Calculated properties

At the r2SCAN meta-GGA level, Si at the coincidence interface of Ir(111) with Si-terminated 3C-SiC(111) (most stable site, one solute atom per 0.77 nm², matched at 4:3 surface cells, rotated by 30°, SiC strained by 1.9% and 1.9%) (remark: an idealized interface, with no sites tried inside the SiC) shows a shortest Si-Ir distance from the solute of 2.49 Å, a shortest Si-C distance from the solute of 3.13 Å, a shortest Si-Si distance from the solute of 3.18 Å, a Bader charge of the Si solute of 1.18 e, a Hirshfeld magnetic moment of the Si solute of 0.00 μB and a Voronoi volume of the Si solute of 14.4 Å³.